crystal, space group, case, theory, remark, result
Sc3InN4, "P21/m, No. 11", -, mBJ, -, theoretical band gap 1.76 eV
Ge5SiN8, "Pm, No. 6", "neutral missing Ge atom (site 4 of 5), 28-atom cell, chemical potentials of the pure elements", PBEsol, -, formation energy 9.29 eV
Mg2SnBr6, C2/m, "sheet, 1 layer", HSE06@PBE, -, theoretical smallest direct gap 4.034 eV
PbMgO2, P4/nmm, -, LAK, doubtful: it includes the strain energy of another functional's geometry, formation energy -1.85 eV/atom
Co, -, "(0001) film, about 10 Å thick, with Ni for the outermost Co", PBEsol, -, mean distance to the nearest neighbour 2.428 Å; height between the outermost atoms 7.930 Å; distance from a replaced site to the nearest atom of the rest of the film 2.423 Å
HfTaC2, "R-3m, No. 166", "Y dopant on a Hf site, 1/7 substitution", LDA, -, density of states within about 0.4 eV of the Fermi level 0.261 states/eV per atom
MoSeTe, "Pnma, No. 62", -, rVV10, -, formation energy -0.37 eV/atom
KCrAs2S7, "C2, No. 5", "Te dopant on a S site (site 1 of 4), 1/21 substitution", PBE, -, net spin moment of the cell 9 μB; largest spin moment on one atom 2.542 μB
ZrNbN2, "P-6m2, No. 187", "(11-20)-oriented surface, thickness t = 7.7 Å", PBE, -, theoretical band gap 0.00 eV
FeCo2Ni3, "P4mm, No. 99", "(110)-oriented surface, thickness t = 5.2 Å", r2SCAN, -, work function 4.65 eV
Heusler Ni2MnSn, -, "(110)-oriented surface, thickness t = 8.4 Å", PBE, -, work function 4.16 eV
θ-TaN, "P-6m2, No. 187", "(11-20)-oriented surface, thickness t = 7.3 Å", PBE, -, density of states within about 0.2 eV of the Fermi level 0.519 states/eV per atom